[r2SCAN+rVV10] Hf2Zr2VS10 (space group C2/m), Ga substituting for Zr, 1 in 4: net μ_spin per cell = 1 μ_B, largest atomic spin magnetic moment = 0.962 μ_B
[DFT (r2SCAN)] Ti6AuAs2 (space group P-62m), (10-10) surface, 18.2 Å film: γ_surf = 2.0 J/m^2
[r2SCAN+D3(BJ)-ATM] orthorhombic perovskite zinc metagermanate, molybdenum atom occupying a germanium lattice site (Mo(Ge)), 1 in every 8 substituted: net μ_spin per cell = 2 μ_B, largest atomic spin magnetic moment = 1.201 μ_B
[hybrid DFT (HSE06)] chalcopyrite cadmium silicon phosphide, manganese atom occupying a cadmium lattice site (Mn(Cd)), 1 in every 10 substituted: computed width of the largest electronic gap close to EF = 1.899 eV, computed ε(lowest unoccupied) − ε(highest occupied) = 1.899 eV, net μ_spin per cell = 5 μ_B, largest atomic spin magnetic moment = 4.435 μ_B [experimental value: undoped CdSiP2 (chalcopyrite, I-42d): band gap = 2.2 eV (0 K)]
[PET-MAD-S 1.6 (machine-learned potential)] Ca3Mg4 (space group I4/mmm): enthalpy of formation = 0.0 eV per atom
[r2SCAN+rVV10] BaSn2F5I (space group Pmma), neutral barium vacancy (V(Ba)), 36-atom host supercell, chemical potentials taken from the elemental phases: E_f = 9.6 eV
[PBEsol+DMFT] CrGe2F6 (space group P-1): largest lasting magnetic moment of any d shell in the paramagnetic regime = 3.933 μ_B, instantaneous d-shell moment (maximum over sites) = 3.958 μ_B
[PBEsol+SOC] MnPt6Ni5 (space group P2/m), (001) surface, 6.5 Å film: γ_surf = 2.0 J/m^2
[PBE0] SnPb3Se2Te2 (space group Fmm2) (remark: doubtful: it includes the strain energy of another functional's geometry): Pb2SeTe–Sn2SeTe mixing energy (Pmm2 endmembers as reference) = -9.059 meV per atom
[rVV10] CuAs7PS7Br (space group P2_1/c), chlorine atom occupying a bromine lattice site (Cl(Br)), 1 in every 4 substituted: computed width of the largest electronic gap close to EF = 1.670 eV, computed ε(lowest unoccupied) − ε(highest occupied) = 1.670 eV
[DFT (PBEsol)] Tl6SePo2 (space group C2/m), (001) surface, 8.2 Å film: ionization potential = 4.2 eV
[DFT (r2SCAN)] Ba5Mg4In4 (space group P-1), neutral hydrogen interstitial (H(i)), supercell of 26 atoms: near-Fermi-level density of states (DOS, window half-width ≈ 0.4 eV) = 0.733 states/eV per atom